Computed values

According to ωB97X-D3(BJ), gaseous [(AlBr3)2]⁻ (doublet, rearranged, anion of: aluminium tribromide dimer) has a zero-point energy correction of 0.206 eV, a lowest harmonic frequency of 17 cm^-1 and a highest harmonic frequency of 461 cm^-1.
At the ωB97X-D3(BJ) level, gaseous Ir(CO)(PF3)⁻ (singlet, anion of: carbonyl(trifluorophosphine)iridium) shows a zero-point energy correction of 0.488 eV, a lowest harmonic frequency of 12 cm^-1 and a highest harmonic frequency of 1962 cm^-1.
According to ωB97X-D3(BJ), gaseous Co(allyl)(CO)3 (name: (allyl)tricarbonylcobalt) has a zero-point energy correction of 2.653 eV.
According to ωB97X-D3(BJ), gaseous Rh(CO)4⁻ (singlet, anion of: tetracarbonylrhodium) has a zero-point energy correction of 0.841 eV.